Computed values

Task: estimate the DD-r2SCANH result for a palladium substitutional on rhodium in AgRhF<sub>4</sub> (space group #65) (25% Pd-doped) (remark: doubtful).
Answer: computed largest energy gap near the Fermi level 1.103 eV

Task: estimate the EV93 result for a neutral vacant manganese site in Ca<sub>3</sub>MnNiO<sub>6</sub> (space group #167) (supercell size: 44 atoms) (remark: not the ground state).
Answer: computed largest energy gap near the Fermi level 0.792 eV and computed energy gap between occupied and unoccupied states 0.000 eV